DFT results

formula; space group; method; bulk elastic modulus [GPa]
intermetallic ScAgIn2; P4/mmm; DFT (PBEsol); 81